DFT results

Q³ α-cristobalite SiO2(101) surface (4.9 SiOH nm⁻²), band of the skeletal bend at N bonded to two C, Hf and N (mixed with the skeletal bend at Hf bonded to two Cl, two N and two O; 2 modes per cell) at the reacting site after the step O-HfCl3* + Me2NNH2 → O-HfCl2(NHNMe2)* + HCl (earlier: HfCl4 binds at O-H and loses Cl as HCl), cell area 1.6 nm² by r2SCAN+rVV10 (remark: such values missed their lab check in r2SCAN+rVV10; the product may have lower forms) -> ω_harm (intensity-weighted mean) 483 cm⁻¹, vibrational wavenumber in the harmonic approximation with hydrogen exchanged for deuterium 433 cm⁻¹